Calculated properties

[DFT (r2SCAN)] In2PSb [P3m1], (11-20) surface, 4.4 Å film: calculated band-gap energy = 1.83 eV
[DFT (LDA)] As2 In6 P1 Sb3 [P3m1]: calculated band-gap energy = 0.00 eV